Simulation summary

With DFT-PBEsol, we obtain for trigonal Ag3AlGa2Se6 [P31m, no. 157] (remark: doubtful: the cell and its end members may not have kept one structure) a mixing enthalpy with respect to P3m1 AgAlSe2 and P3m1 AgGaSe2 of 0.940 meV/atom.